Calculated properties

1. HfSb [P213], 121Sb Mössbauer spectrum: r2SCAN isomer shift against InSb (Sb) 1.15 mm/s, quadrupole coupling (Sb) 2.21 mm/s, field gradient Vzz (Sb) -5.04 ×10²¹ V/m², field gradient's asymmetry (Sb) 0.00
2. BaZn2 [C2/c]: r2SCAN width of hyperbolic range 0.00 eV, mean interband ε2 from 800 to 2500 nm 36
3. V$_2$CrNi [#123]: r2SCAN reflectance (450 nm) 58 %, reflectance (550 nm) 53 %, reflectance (633 nm) 52 %, reflectance (650 nm) 52 %
4. Ba2Al3 [Immm]: r2SCAN electrons per atom (filled shells, Ba 5p) 5.9, band centre from the Fermi level (filled shells, Ba 5p) -14.08 eV, electrons per atom (filled shells, Al 3p) 2.6, band centre from the Fermi level (filled shells, Al 3p) -2.25 eV